Calculated properties

At the rMS-RPBEl level, a neutral missing F atom (4-fold site) in iron silver fluoride FeAg₃F₇ (Cmmm, No. 65) (cell size N_atoms = 33) (remark: not the ground state; doubtful: the average over energy may be far from the value at the Fermi level itself, and can even change the other way) shows a density of states within about 0.4 eV of the Fermi level of 0.349 states/eV per atom and a spin polarisation near the Fermi level of 39.70 %.

According to r²SCAN+D3(BJ)+SOC, Tl at the In position in Ti₅In₂ intermetallic (C2/m, No. 12) (1-in-8 replacement) has a density of states within about 0.4 eV of the Fermi level of 1.028 states/eV per atom.

At the SOGGA level, FeCo2NiPd (P-1) shows a density of states within about 0.4 eV of the Fermi level of 1.053 states/eV per atom, a spin polarisation near the Fermi level of -56.69 % and a largest spin moment on one atom of 2.605 μB.

At the rVV10 level, a neutral missing Se atom (site 1 of 3) in Sb₂SSeTe (P1, No. 1) (cell size N_atoms = 30) (remark: doubtful: it relaxed to a cell whose proportions differ from the given one's by over 8%) shows a density of states within about 0.4 eV of the Fermi level of 0.102 states/eV per atom.

According to DFT-HSE06, a neutral Nb-on-Ti antisite in TiNb2 (I4/mmm) (27-atom cell) has a density of states within about 0.4 eV of the Fermi level of 1.270 states/eV per atom.

At the HSE12s level, the calcium iridium palladium germanide Ca₂Ir₃PdGe₄ (P4̄m2, No. 115) shows a density of states within about 0.4 eV of the Fermi level of 0.443 states/eV per atom.

At the DFT-r2SCAN level, Ta₄Mo₃ intermetallic (R3̄m, No. 166) shows a density of states within about 0.4 eV of the Fermi level of 0.768 states/eV per atom.

According to r²SCAN+rVV10, Ba2Au3Zn4Sn (C222) has a density of states within about 0.4 eV of the Fermi level of 0.471 states/eV per atom.

At the WC level, Cu at the Ga position in CoGaSn intermetallic (F4̄3m, No. 216) (1-in-8 replacement) shows a density of states within about 0.4 eV of the Fermi level of 0.704 states/eV per atom.

At the DFT-r2SCAN level, Ca₄Mg₆ZnIn₃ intermetallic (P1, No. 1) shows a density of states within about 0.4 eV of the Fermi level of 0.491 states/eV per atom and an energy of mixing from Ca2Mg3Zn2 and Ca2Mg3In2 in the C2/m structure of 2.226 meV/atom.

According to DFT-HSE06, Mg₂PdGa₈ intermetallic (P4/mmm, No. 123) has a density of states within about 0.4 eV of the Fermi level of 0.306 states/eV per atom.

According to DFT-r2SCAN, MgSc₃Fe₈ intermetallic (R3m, No. 160) has a density of states within about 0.4 eV of the Fermi level of 0.756 states/eV per atom, a spin polarisation near the Fermi level of -52.17 % and a largest spin moment on one atom of 2.599 μB.

According to mBEEF, a neutral missing Ag atom in Ca₃Pd₂Ag intermetallic (P4/mmm, No. 123) (cell size N_atoms = 24) has a density of states within about 0.4 eV of the Fermi level of 0.385 states/eV per atom.

According to DFT-r2SCAN, TaSn₂ intermetallic (P3₁12, No. 151) has a density of states within about 0.4 eV of the Fermi level of 0.401 states/eV per atom.

At the DFT-r2SCAN level, Ga at the Pt position in cobalt platinum germanide CoPtGe₄ (R3̄m, No. 166) (1-in-4 replacement) shows a density of states within about 0.4 eV of the Fermi level of 0.348 states/eV per atom.

According to DFT (LDA), the scandium nitride Sc₂N (R3̄m, No. 166) has a density of states within about 0.4 eV of the Fermi level of 0.835 states/eV per atom.